1. amorphous InGaZnO_x (In/Ga/Zn molar ratio 4/1/1), In atom (bonded to 6 O and 1 H; to 6 O without the defect; 2.04 Å from the defect) at interstitial H (charge -1; as H on metal; nearest metals In at 1.9 Å, In at 2.0 Å, Ga at 2.8 Å, In at 3.0 Å and In at 3.1 Å): DFT-r2SCAN (remark: such values missed their lab check, which had only other elements; a learned potential made the glass; usually not the lowest form at this charge; the sign means little, as η is near 1) C_Q (e²qQ/h) of ¹¹⁵In 186 MHz, EFG tensor asymmetry 0.91
2. amorphous InGaZnO4 quenched at 3 K/ps, In atom (neighbours O at 2.07, 2.08, 2.14, 2.21, 2.38 and 2.38 Å; nearest metal Zn at 3.07 Å; 2.69 Å from the defect) at interstitial H (charge +1; as a hydroxyl; nearest metals Ga at 2.5 Å, Ga at 2.5 Å, In at 2.7 Å, In at 2.7 Å and In at 3.0 Å): HSE06 on r²SCAN geometries (remark: such values missed their lab check, which had only other elements; a learned potential made the glass) C_Q (e²qQ/h) of ¹¹⁵In 304 MHz, EFG tensor asymmetry 0.28
3. amorphous In-Ga-Zn oxide (In:Ga:Zn = 2:1:2), In atom (bonded to 5 O at 2.02 to 2.26 Å), defect-free, quenched sample 4: r²SCAN with semicore states (remark: such values missed their lab check, which had only other elements; a learned potential made the glass) C_Q (e²qQ/h) of ¹¹⁵In 235 MHz
4. amorphous In-Ga-Zn oxide (In:Ga:Zn = 5:1:6), In atom (bonded to 6 O at 2.12 to 2.32 Å), defect-free, quenched sample 3: DFT-r2SCAN (remark: such values missed their lab check, which had only other elements; a learned potential made the glass) C_Q (e²qQ/h) of ¹¹⁵In 183 MHz, EFG tensor asymmetry 0.61
5. amorphous In-Ga oxide (In:Ga = 2:1), In atom (bonded to 5 O; 3.54 Å from the defect) at an O vacancy (charge +2; the missing O was bonded to 1 In and 2 Ga; nearest metals Ga at 2.1 Å, In at 2.4 Å, Ga at 2.6 Å, In at 3.3 Å and In at 3.3 Å): HSE06 on r²SCAN geometries (remark: such values missed their lab check, which had only other elements; a learned potential made the glass) C_Q (e²qQ/h) of ¹¹⁵In 223 MHz
6. amorphous indium-zinc oxide (2:1 In:Zn), In atom (bonded to 6 O; 3.51 Å from the defect) at interstitial H (charge +1; as a hydroxyl; nearest metals Zn at 2.7 Å, In at 2.7 Å, In at 2.9 Å, Zn at 3.0 Å and In at 3.2 Å): LAK on r²SCAN geometries (remark: such values missed their lab check, which had only other elements; a learned potential made the glass) C_Q (e²qQ/h) of ¹¹⁵In 245 MHz
7. amorphous In-Ga-Zn oxide (In:Ga:Zn = 10:1:1), In atom (bonded to 5 O; to 4 O without the defect; 3.19 Å from the defect) at an O vacancy (charge 0; the missing O was bonded to 3 In; nearest metals In at 1.4 Å, In at 2.1 Å, In at 2.2 Å, In at 3.2 Å and In at 3.6 Å): HSE06 on r²SCAN geometries (remark: such values missed their lab check, which had only other elements; a learned potential made the glass) C_Q (e²qQ/h) of ¹¹⁵In 297 MHz
8. amorphous InGaZnO_x (In/Ga/Zn molar ratio 5/1/3), In atom (with a share of the trapped electrons; neighbours O at 2.07, 2.17, 2.21 and 2.23 Å; nearest metal Zn at 3.04 Å; 1.83 Å from the defect) at an O vacancy holding one H (charge -1; as H on metal; the missing O was bonded to 1 Ga and 2 Zn; nearest metals In at 1.6 Å, In at 1.8 Å, Zn at 1.9 Å, Zn at 3.5 Å and In at 3.6 Å): LAK on r²SCAN geometries (remark: such values missed their lab check, which had only other elements; a learned potential made the glass; it may ionize in a larger cell; metals trap two of the electrons, and in HSE06 such forms are almost never as stable as charge +1) C_Q (e²qQ/h) of ¹¹⁵In -287 MHz, EFG tensor asymmetry 0.47